Simulation summary

monoclinic Al8In2P5Sb5 (Cm), +4.5% uniaxial strain along [010]
functional: PBE
hole effective mass (harmonic mean over directions): 0.363 m₀
energy relative to the unstrained structure: 13.35 meV per atom
uniaxial stress σ (positive in tension): 3.560 GPa

InAlSe3 (R-3)
functional: mBJ
hole effective mass (harmonic mean over directions): 0.639 m₀

Sn2GeSiN4 (Pmc21)
functional: PBEsol
remark: doubtful
hole effective mass (harmonic mean over directions): 0.443 m₀

trigonal PdNa2C2 (P-3m1), -1% biaxial strain in the (0001) plane
functional: GLLB-SC
remark: doubtful
hole effective mass (harmonic mean over directions): 0.781 m₀

CdZn3Se4 (P-43m), on the lattice of CdZn3S4
functional: LDA
hole effective mass (harmonic mean over directions): 0.237 m₀

monoclinic NbYCd2O6 (Cc)
functional: r2SCAN
remark: doubtful
hole effective mass (harmonic mean over directions): 5.194 m₀

monoclinic lanthanum lutetium oxide (LaLuO3) (P2_1/m)
functional: PBE
remark: doubtful
hole effective mass (harmonic mean over directions): 3.836 m₀

TiO2 (Pnma)
functional: PBEsol
hole effective mass (harmonic mean over directions): 2.974 m₀
measured: TiO2 (anatase, I41/amd): hole mass = 0.8 m_e

rhombohedral silver sulfide iodide (Ag3SI) (R3)
functional: PBE
hole effective mass (harmonic mean over directions): 1.256 m₀
shear modulus (VRH average): 9.87 GPa
polycrystalline Young's modulus (Hill): 27.43 GPa
elastic modulus C11: 61.46 GPa
elastic modulus C12: 38.68 GPa

monoclinic MoWO4 (Cm), at 4.5 GPa
functional: PBE+D3(BJ)
hole effective mass (harmonic mean over directions): 0.416 m₀

high tridymite (silicon dioxide), +2.4% biaxial strain in the (0001) plane
functional: PBEsol
remark: doubtful
hole effective mass (harmonic mean over directions): 1.500 m₀

monoclinic Al5PAs4 (Cm), on the lattice of Ga5PAs4
functional: PBEsol
hole effective mass (harmonic mean over directions): 0.261 m₀

diphosphorus triselenide (P2Se3), 2D form, +2% uniaxial strain in its plane, at right angles to a shortest lattice vector
functional: PBEsol
hole effective mass (harmonic mean over directions): 0.557 m₀
energy relative to the unstrained structure: 2.264 meV per atom
2D uniaxial stress σ (positive in tension): 0.791 N/m

Mg2Sc2AlGaO8 (Pm), -0.8% uniaxial strain along [100]
functional: LDA
remark: doubtful
hole effective mass (harmonic mean over directions): 2.012 m₀

monoclinic Al2ScBN4 (Pm)
functional: PBE
hole effective mass (harmonic mean over directions): 1.736 m₀

BiSbS3 (C2/m), on the lattice of BiSbSe3
functional: rVV10
remark: doubtful
hole effective mass (harmonic mean over directions): 2.266 m₀